Q: What does optB88-vdW give for L21 TaCo2Al (-2.25% biaxial strain parallel to (001))?
A: The volume is 13.0 Å³ per atom.

Task: estimate the DFT-PBEsol result for trigonal InAl5P6 (P3m1).
Answer: mean electron mass 0.40 electron masses

Task: estimate the r2SCAN+rVV10 result for orthorhombic ordered ZrS1.5Te0.5 (Pmn21) (remark: doubtful: the gap is so narrow that the bands may be crossed or inverted).
Answer: computed smallest direct gap 0.237 eV

When As2Se3 (phase not stated) at ambient pressure is measured, the smallest direct gap is 2.0 eV (single crystal, 300 K, optical absorption).
Q: What does DFT (LDA) give for trigonal As2Se3 (P-3m1) (pressurized to 4 GPa) (remark: doubtful: the gap is so narrow that the bands may be crossed or inverted)?
A: The computed smallest direct gap is 0.045 eV.

Task: estimate the DFT (LDA) result for AgAuCdSiS4 (I-4) (remark: doubtful: the cell and its end members may not have kept one structure).
Answer: energy of mixing from Ag2CdSiS4 and Au2CdSiS4 in the I-42m structure -0.641 meV/atom

Task: estimate the hybrid DFT (HSE06) result for tetragonal TaCuSi2 (P4/nmm).
Answer: elastic constant C33 266.0 GPa, elastic constant C44 126.8 GPa, Poisson's ratio (Hill average) 0.244, longitudinal speed of sound in a polycrystal 6.048 km/s, transverse speed of sound in a polycrystal 3.521 km/s and elastic Debye temperature 483.4 K

Task: estimate the MACE-MPA-0 (machine-learned potential) result for TaW4 (R-3m).
Answer: lowest optical phonon at the zone centre (negative if imaginary) 155.9 cm⁻¹

Q: What does RS-DDH give for rhombohedral Pb2SnBr6 (R-3m)?
A: The computed smallest direct gap is 3.539 eV.